formula	symmetry	theory	remark	result
K$_{3}$Ge$_{3}$N$_{5}$	P$\bar{1}$	DFT-r2SCAN	-	κ$_{lat}$ along the a axis at 300 K from the phonon Boltzmann equation in r2SCAN 4.06 W m-1 K-1; r2SCAN lattice thermal conductivity κ$_{L}$ in the b direction at 300 K from the phonon Boltzmann equation 3.64 W m-1 K-1; r2SCAN BTE lattice thermal conductivity along c at 300 K 4.25 W m-1 K-1; cutoff MFP giving half of the total lattice thermal conductivity at 300 K by the BTE with the r2SCAN meta-GGA 50.3 nm; average lattice thermal conductivity κ$_{L}$ at 300 K without isotope scattering (Boltzmann transport equation, r2SCAN) 3.96 W m-1 K-1; four-phonon (4ph) share of scattering among the phonons responsible for heat transport at 300 K from the Peierls–Boltzmann equation in r2SCAN 7.2 %
thallium indium disulfide-III	P6$_{3}$/mmc	r2SCAN+rVV10	-	κ$_{lat}$ along the a axis at 300 K from the phonon Boltzmann equation in r2SCAN 1.83 W m-1 K-1; r2SCAN lattice thermal conductivity κ$_{L}$ in the b direction at 300 K from the phonon Boltzmann equation 1.83 W m-1 K-1; r2SCAN BTE lattice thermal conductivity along c at 300 K 1.30 W m-1 K-1; cutoff MFP giving half of the total lattice thermal conductivity at 300 K by the BTE with the r2SCAN meta-GGA 7.9 nm; average lattice thermal conductivity κ$_{L}$ at 300 K without isotope scattering (Boltzmann transport equation, r2SCAN) 1.66 W m-1 K-1; four-phonon (4ph) share of scattering among the phonons responsible for heat transport at 300 K from the Peierls–Boltzmann equation in r2SCAN 14.4 %
Mg(OH)F (magnesium hydroxyfluoride)	Pnma	r2SCAN+rVV10	-	κ$_{lat}$ along the a axis at 300 K from the phonon Boltzmann equation in r2SCAN 9.16 W m-1 K-1; r2SCAN lattice thermal conductivity κ$_{L}$ in the b direction at 300 K from the phonon Boltzmann equation 15.56 W m-1 K-1; r2SCAN BTE lattice thermal conductivity along c at 300 K 7.26 W m-1 K-1; cutoff MFP giving half of the total lattice thermal conductivity at 300 K by the BTE with the r2SCAN meta-GGA 21.5 nm; average lattice thermal conductivity κ$_{L}$ at 300 K without isotope scattering (Boltzmann transport equation, r2SCAN) 10.74 W m-1 K-1; four-phonon (4ph) share of scattering among the phonons responsible for heat transport at 300 K from the Peierls–Boltzmann equation in r2SCAN 21.0 %
AsPO$_{5}$	P2$_{1}$2$_{1}$2$_{1}$	DFT-r2SCAN	-	κ$_{lat}$ along the a axis at 300 K from the phonon Boltzmann equation in r2SCAN 16.05 W m-1 K-1; r2SCAN lattice thermal conductivity κ$_{L}$ in the b direction at 300 K from the phonon Boltzmann equation 5.48 W m-1 K-1; r2SCAN BTE lattice thermal conductivity along c at 300 K 7.59 W m-1 K-1; cutoff MFP giving half of the total lattice thermal conductivity at 300 K by the BTE with the r2SCAN meta-GGA 41.7 nm; average lattice thermal conductivity κ$_{L}$ at 300 K without isotope scattering (Boltzmann transport equation, r2SCAN) 9.75 W m-1 K-1; four-phonon (4ph) share of scattering among the phonons responsible for heat transport at 300 K from the Peierls–Boltzmann equation in r2SCAN 10.0 %
Mg$_{6}$Se$_{5}$S	C2/m	DFT-r2SCAN	-	κ$_{lat}$ along the a axis at 300 K from the phonon Boltzmann equation in r2SCAN 5.33 W m-1 K-1; r2SCAN lattice thermal conductivity κ$_{L}$ in the b direction at 300 K from the phonon Boltzmann equation 4.13 W m-1 K-1; r2SCAN BTE lattice thermal conductivity along c at 300 K 5.15 W m-1 K-1; cutoff MFP giving half of the total lattice thermal conductivity at 300 K by the BTE with the r2SCAN meta-GGA 42.1 nm; average lattice thermal conductivity κ$_{L}$ at 300 K without isotope scattering (Boltzmann transport equation, r2SCAN) 4.87 W m-1 K-1; 4-phonon to total scattering rate ratio τ$_{4ph}$⁻¹/τ$_{tot}$⁻¹ for heat-carrying modes at 300 K (r2SCAN) 10.5 %
BiLaO$_{4}$	C2/c	DFT-r2SCAN	-	κ$_{lat}$ along the a axis at 300 K from the phonon Boltzmann equation in r2SCAN 5.39 W m-1 K-1; r2SCAN lattice thermal conductivity κ$_{L}$ in the b direction at 300 K from the phonon Boltzmann equation 3.71 W m-1 K-1; r2SCAN BTE lattice thermal conductivity along c at 300 K 4.76 W m-1 K-1; cutoff MFP giving half of the total lattice thermal conductivity at 300 K by the BTE with the r2SCAN meta-GGA 28.5 nm; average lattice thermal conductivity κ$_{L}$ at 300 K without isotope scattering (Boltzmann transport equation, r2SCAN) 4.36 W m-1 K-1; four-phonon (4ph) share of scattering among the phonons responsible for heat transport at 300 K from the Peierls–Boltzmann equation in r2SCAN 5.0 %
Zr$_{3}$Ba$_{4}$O$_{10}$	I4/mmm	DFT-r2SCAN	-	κ$_{lat}$ along the a axis at 300 K from the phonon Boltzmann equation in r2SCAN 3.54 W m-1 K-1; r2SCAN lattice thermal conductivity κ$_{L}$ in the b direction at 300 K from the phonon Boltzmann equation 3.54 W m-1 K-1; r2SCAN BTE lattice thermal conductivity along c at 300 K 2.08 W m-1 K-1; cutoff MFP giving half of the total lattice thermal conductivity at 300 K by the BTE with the r2SCAN meta-GGA 3.0 nm; average lattice thermal conductivity κ$_{L}$ at 300 K without isotope scattering (Boltzmann transport equation, r2SCAN) 3.06 W m-1 K-1; four-phonon (4ph) share of scattering among the phonons responsible for heat transport at 300 K from the Peierls–Boltzmann equation in r2SCAN 18.7 %
Ga2PbTe	I-42d	r2SCAN+rVV10	without scattering by electrons; metallic, and in good metals electrons carry most of the heat; the lattice part leaves out scattering by electrons, so may be too high	κ$_{lat}$ along the a axis at 300 K from the phonon Boltzmann equation in r2SCAN 4.79 W m-1 K-1; r2SCAN lattice thermal conductivity κ$_{L}$ in the b direction at 300 K from the phonon Boltzmann equation 4.79 W m-1 K-1; r2SCAN BTE lattice thermal conductivity along c at 300 K 3.95 W m-1 K-1; average lattice thermal conductivity κ$_{L}$ at 300 K without isotope scattering (Boltzmann transport equation, r2SCAN) 4.54 W m-1 K-1; r2SCAN-BTE phonon thermal conductivity at 300 K, maximised over all directions 4.79 W m-1 K-1
thorite (thorium silicate)	-	DFT-r2SCAN	-	κ$_{lat}$ along the a axis at 300 K from the phonon Boltzmann equation in r2SCAN 14.17 W m-1 K-1; r2SCAN lattice thermal conductivity κ$_{L}$ in the b direction at 300 K from the phonon Boltzmann equation 14.17 W m-1 K-1; r2SCAN BTE lattice thermal conductivity along c at 300 K 17.77 W m-1 K-1; cutoff MFP giving half of the total lattice thermal conductivity at 300 K by the BTE with the r2SCAN meta-GGA 92.7 nm; average lattice thermal conductivity κ$_{L}$ at 300 K without isotope scattering (Boltzmann transport equation, r2SCAN) 15.41 W m-1 K-1; four-phonon (4ph) share of scattering among the phonons responsible for heat transport at 300 K from the Peierls–Boltzmann equation in r2SCAN 4.0 %
CaSrGe	Pnma	DFT-r2SCAN	-	κ$_{lat}$ along the a axis at 300 K from the phonon Boltzmann equation in r2SCAN 1.71 W m-1 K-1; r2SCAN lattice thermal conductivity κ$_{L}$ in the b direction at 300 K from the phonon Boltzmann equation 1.90 W m-1 K-1; r2SCAN BTE lattice thermal conductivity along c at 300 K 1.89 W m-1 K-1; cutoff MFP giving half of the total lattice thermal conductivity at 300 K by the BTE with the r2SCAN meta-GGA 17.8 nm; average lattice thermal conductivity κ$_{L}$ at 300 K without isotope scattering (Boltzmann transport equation, r2SCAN) 1.86 W m-1 K-1; four-phonon (4ph) share of scattering among the phonons responsible for heat transport at 300 K from the Peierls–Boltzmann equation in r2SCAN 10.0 %
CdSbP	C2	r2SCAN+rVV10	-	κ$_{lat}$ along the a axis at 300 K from the phonon Boltzmann equation in r2SCAN 3.30 W m-1 K-1; r2SCAN lattice thermal conductivity κ$_{L}$ in the b direction at 300 K from the phonon Boltzmann equation 2.16 W m-1 K-1; r2SCAN BTE lattice thermal conductivity along c at 300 K 2.46 W m-1 K-1; cutoff MFP giving half of the total lattice thermal conductivity at 300 K by the BTE with the r2SCAN meta-GGA 55.6 nm; average lattice thermal conductivity κ$_{L}$ at 300 K without isotope scattering (Boltzmann transport equation, r2SCAN) 2.59 W m-1 K-1; four-phonon (4ph) share of scattering among the phonons responsible for heat transport at 300 K from the Peierls–Boltzmann equation in r2SCAN 10.0 %
ZnCuAgGeTe$_{4}$	I$\bar{4}$	DFT-r2SCAN	without scattering by electrons	κ$_{lat}$ along the a axis at 300 K from the phonon Boltzmann equation in r2SCAN 3.52 W m-1 K-1; r2SCAN lattice thermal conductivity κ$_{L}$ in the b direction at 300 K from the phonon Boltzmann equation 3.52 W m-1 K-1; r2SCAN BTE lattice thermal conductivity along c at 300 K 2.84 W m-1 K-1; average lattice thermal conductivity κ$_{L}$ at 300 K without isotope scattering (Boltzmann transport equation, r2SCAN) 3.33 W m-1 K-1; r2SCAN-BTE phonon thermal conductivity at 300 K, maximised over all directions 3.52 W m-1 K-1